DFT results

| Compound | Space group | Functional | Density of states at the Fermi energy [per eV per atom] |
|---|---|---|---|
| MoHf2C3 | P-3m1, trigonal | r²SCAN | 0.21 |
| AuPt3Ba2Si4 | P-4m2, tetragonal | r²SCAN | 0.47 |
| Pd5Ca6 | Immm, orthorhombic | r²SCAN | 0.36 |
| TaNi7Pt4 | P-1 | r²SCAN | 0.84 |
| Ga2AgLa6 | Immm, orthorhombic | r²SCAN | 0.91 |
| Sn6Nb6Ca | P6/mmm, hexagonal | r²SCAN | 0.38 |
| GaRhRuMn | F-43m, cubic | r²SCAN | 0.49 |
| Cr7Mo | R-3m, rhombohedral | r²SCAN | 0.15 |
| Mo3TaTi2 | Cmmm, orthorhombic | r²SCAN | 1.53 |
| SnZn2AgSr | Imm2, orthorhombic | r²SCAN | 0.37 |
| HfNiRuGa | F-43m | r²SCAN | 0.58 |
| Zn3PdY3 | Imm2, orthorhombic | r²SCAN | 0.77 |
| Mo3NbTa2 | P4/mmm, tetragonal | r²SCAN | 0.56 |
| Pb3TlCs4F12 | Im-3m, cubic | r²SCAN | 0.17 |
| Ti5Pd6Zn | Immm | r²SCAN | 0.78 |
| Ag3AsSe4 | P-43m, cubic | r²SCAN+rVV10 | 0.32 |